First-principles data

Task: estimate the TASK result for Si-on-Ga substitutional defect near the amorphous HfO₂/amorphous InGa₃Zn₂O₈ heterointerface (0.6 Å from interface 2 in a-InGa₃Zn₂O₈, coordinated by 4 O) (remark: one site in one model; shallow levels aren't counted).
Answer: stable charge across the gap of amorphous InGa3Zn2O8 1 e

Task: estimate the TASK result for Si on Al's site near the interface of amorphous Al2O3 on amorphous InGa3Zn2O8 (5.0 Å into the amorphous Al2O3 from interface 2, at a site bonded to 5 O) (remark: one site in one model; shallow levels aren't counted).
Answer: stable charge across the gap of amorphous InGa3Zn2O8 1 e